According to r2SCAN meta-GGA, NaLiY2C2 (#139) has a density ρ of 3.14 g/cm^3, an energy above the convex hull of competing phases of 332 meV atom⁻¹ and a cohesion energy of 4.33 eV per atom. According to r2SCAN meta-GGA, ScHfN2 (#166) has a density ρ of 9.10 g/cm^3, an energy above the convex hull of competing phases of -3 meV atom⁻¹, a cohesion energy of 7.10 eV per atom and a N(E_F) of 0.22 per eV per atom. According to r2SCAN meta-GGA, silver metaphosphate (#15) has a density ρ of 4.26 g/cm^3, an energy above the convex hull of competing phases of 31 meV atom⁻¹ and a cohesion energy of 4.63 eV per atom. According to r²SCAN+rVV10, BaLa3Ga4 (#11) has a density ρ of 5.96 g/cm^3, an energy above the convex hull of competing phases of 41 meV atom⁻¹, a cohesion energy of 3.99 eV per atom and a N(E_F) of 0.61 per eV per atom. According to r2SCAN meta-GGA, CALYO (#39) has a density ρ of 4.65 g/cm^3, an energy above the convex hull of competing phases of 14 meV atom⁻¹ and a cohesion energy of 6.53 eV per atom. According to r²SCAN+rVV10, BiAuS2 (P3121) has a density ρ of 8.01 g/cm^3, an energy above the convex hull of competing phases of 55 meV atom⁻¹ and a cohesion energy of 3.38 eV per atom. According to r2SCAN meta-GGA, CeBiHf10O24 (#1) has a density ρ of 9.65 g/cm^3, an energy above the convex hull of competing phases of 52 meV atom⁻¹ and a cohesion energy of 7.35 eV per atom. At the r2SCAN meta-GGA level, Sc2Co3Si (#194) shows a density ρ of 5.91 g/cm^3, an energy above the convex hull of competing phases of 14 meV atom⁻¹, a cohesion energy of 4.98 eV per atom and a N(E_F) of 0.68 per eV per atom. At the r2SCAN meta-GGA level, Ti4Mo5Al23 (#123) shows a density ρ of 4.40 g/cm^3, an energy above the convex hull of competing phases of 53 meV atom⁻¹, a cohesion energy of 4.40 eV per atom and a N(E_F) of 0.20 per eV per atom. At the HSEsol level, BaCd18Zn17Se36 (#121) shows a density ρ of 5.54 g/cm^3 and an energy above the convex hull of competing phases of 32 meV atom⁻¹. According to r2SCAN meta-GGA, Li60AgNb11O58(O2) (#6) has a density ρ of 3.25 g/cm^3, an energy above the convex hull of competing phases of 27 meV atom⁻¹ and a cohesion energy of 4.91 eV per atom. At the r2SCAN meta-GGA level, BaLa7Zr6N14 (#148) shows a density ρ of 7.16 g/cm^3, a cohesion energy of 6.27 eV per atom and a N(E_F) of 0.243 per eV per atom. At the r2SCAN meta-GGA level, Pd2InAl (P63/mmc) shows a density ρ of 8.73 g/cm^3, an energy above the convex hull of competing phases of 66 meV atom⁻¹, a cohesion energy of 4.23 eV per atom and a N(E_F) of 0.30 per eV per atom. At the r2SCAN meta-GGA level, YPt2Sn (#194) shows a density ρ of 12.31 g/cm^3, an energy above the convex hull of competing phases of -32 meV atom⁻¹, a cohesion energy of 5.77 eV per atom and a N(E_F) of 0.44 per eV per atom. According to MS2, Lu6Os6Ga16Si (Fm-3m) has a density ρ of 11.29 g/cm^3 and a N(E_F) of 0.32 per eV per atom. According to r2SCAN meta-GGA, wolframite-type gallium tantalate has a density ρ of 8.22 g/cm^3, an energy above the convex hull of competing phases of -15 meV atom⁻¹ and a cohesion energy of 6.38 eV per atom. According to r²SCAN+rVV10, TaN2H (#160) has a density ρ of 7.97 g/cm^3, an energy above the convex hull of competing phases of 120 meV atom⁻¹ and a cohesion energy of 5.95 eV per atom. According to r2SCAN meta-GGA, ThGe3 (#63) has a density ρ of 8.35 g/cm^3, an energy above the convex hull of competing phases of 60 meV atom⁻¹, a cohesion energy of 4.84 eV per atom and a N(E_F) of 0.36 per eV per atom. According to r2SCAN meta-GGA, Rb2KInSb2 (#72) has a density ρ of 3.79 g/cm^3, an energy above the convex hull of competing phases of -17 meV atom⁻¹ and a cohesion energy of 2.23 eV per atom. At the r2SCAN meta-GGA level, RhTi3V4S14 (#143) shows a density ρ of 3.71 g/cm^3, an energy above the convex hull of competing phases of 15 meV atom⁻¹ and a cohesion energy of 4.85 eV per atom. According to r2SCAN meta-GGA, HfTaN3 (I4/m) (no spin) has a density ρ of 9.67 g/cm^3 and a cohesion energy of 7.17 eV per atom. According to r2SCAN meta-GGA, MgWO4·H2O (#62) has a density ρ of 4.55 g/cm^3, an energy above the convex hull of competing phases of 30 meV atom⁻¹ and a cohesion energy of 5.26 eV per atom. According to r2SCAN meta-GGA, Ca2MoO4 (#61) (no spin) has a density ρ of 4.43 g/cm^3, a cohesion energy of 5.73 eV per atom and a N(E_F) of 0.376 per eV per atom. At the DFT (PBEsol) level, Nb16InPbSi6C8 (#174) shows a density ρ of 7.59 g/cm^3, an energy above the convex hull of competing phases of 96 meV atom⁻¹ and a N(E_F) of 0.39 per eV per atom. At the r²SCAN+rVV10 level, Ac2GaN3 (#15) shows a density ρ of 9.31 g/cm^3, an energy above the convex hull of competing phases of -84 meV atom⁻¹ and a cohesion energy of 5.41 eV per atom. At the r2SCAN meta-GGA level, Pb3In2Te3I2 (#63) shows a density ρ of 6.71 g/cm^3, an energy above the convex hull of competing phases of 77 meV atom⁻¹ and a cohesion energy of 2.71 eV per atom. According to r2SCAN meta-GGA, Zr3Si2As4 (#59) has a density ρ of 6.32 g/cm^3, an energy above the convex hull of competing phases of 35 meV atom⁻¹, a cohesion energy of 5.09 eV per atom and a N(E_F) of 0.28 per eV per atom. At the r2SCAN meta-GGA level, AgRu2O4 (#62) shows a density ρ of 8.04 g/cm^3, an energy above the convex hull of competing phases of 203 meV atom⁻¹, a cohesion energy of 4.65 eV per atom and a N(E_F) of 0.29 per eV per atom. According to r2SCAN meta-GGA, Li15Au4 (#220) has a density ρ of 4.76 g/cm^3, an energy above the convex hull of competing phases of -10 meV atom⁻¹, a cohesion energy of 2.31 eV per atom and a N(E_F) of 0.27 per eV per atom. At the r2SCAN meta-GGA level, BeV2O6 (#5) shows a density ρ of 2.74 g/cm^3, an energy above the convex hull of competing phases of -2 meV atom⁻¹ and a cohesion energy of 5.95 eV per atom. At the r2SCAN meta-GGA level, Ca4SiTe2 (#62) shows a density ρ of 3.35 g/cm^3, an energy above the convex hull of competing phases of 119 meV atom⁻¹ and a cohesion energy of 3.72 eV per atom. At the r2SCAN meta-GGA level, Sr2Cu2CoO2S2 (#139) shows a density ρ of 5.38 g/cm^3, an energy above the convex hull of competing phases of 65 meV atom⁻¹ and a cohesion energy of 4.64 eV per atom.